First-principles data

Ga3BN2Sb2 (Pm) was studied in sX-LDA, where its N(E) within ~0.2 eV of E$_F$ equals 0.215 states/eV per atom.

Within MS-B86bl, NbRu$_5$Al$_4$ (P4/mmm) (at 1.5 GPa) is found to have a N(E) within ~0.2 eV of E$_F$ of 0.597 states/eV per atom.

Within PBEsol, HfV3Al2C2 (P3m1) is found to have a N(E) within ~0.2 eV of E$_F$ of 0.513 states/eV per atom.

Within r2SCAN, AuGe$_4$BiSb$_4$ (P2) (at 3 GPa) is found to have a N(E) within ~0.2 eV of E$_F$ of 0.432 states/eV per atom.

ScCrW$_4$ (Cm) was studied in mBEEF, where its N(E) within ~0.2 eV of E$_F$ equals 0.682 states/eV per atom.

Zr$_6$RuRh (I4/mmm) (-1.2% biaxial strain in the (001) plane) was studied in HSE06, where its N(E) within ~0.2 eV of E$_F$ equals 0.631 states/eV per atom, its strain energy E$_s$ equals 3.898 meV per atom and its mean in-plane stress σ$_∥$ (positive = tensile) equals -2.621 GPa.

Within WC, TiTaNiAl$_5$ (P4/mmm) is found to have a N(E) within ~0.2 eV of E$_F$ of 0.742 states/eV per atom, a degree of spin polarisation around E$_F$ of 24.32 % and a highest spin magnetic moment among all atomic sites of 0.370 μ_B.

TiFe2Al (P4/mmm) (-2.25% biaxial strain in the (100) plane, other dimensions held) was studied in PBEsol+SOC, where its N(E) within ~0.2 eV of E$_F$ equals 1.123 states/eV per atom, its highest spin magnetic moment among all atomic sites equals 0.245 μ_B and its largest magnitude of the atomic orbital moment μ$_L$ equals 0.017 μ_B.